DFT results

formula  space group  system  functional  remark  result
rutile tin(IV) oxide  -  neutral Sn vacancy (VSn), 24 atoms/cell  PBE  -  net spin magnetic moment per cell 3.993 μB; largest single-site spin moment (m<sub>max</sub>) 0.406 μB
HfTi3O8  Amm2  F substituting for O (site 5 of 6), 12.5% F  PBE  doubtful: it relaxed to a cell whose proportions differ from the given one's by over 8%  net spin magnetic moment per cell 1 μB; largest single-site spin moment (m<sub>max</sub>) 0.525 μB
rhombohedral Al<sub>2</sub>B<sub>3</sub>N<sub>5</sub>  R3m  neutral B vacancy (VB) (site 3 of 3), 40 atoms/cell  rSCAN  doubtful  net spin magnetic moment per cell 3 μB
trigonal ScAl<sub>2</sub>N<sub>3</sub>  P-3m1  substitutional S impurity at the N site (SN) (next to 1 Al and 4 Sc), 1 out of 18  HSE03  doubtful  net spin magnetic moment per cell 0.000 μB; largest single-site spin moment (m<sub>max</sub>) 0.000 μB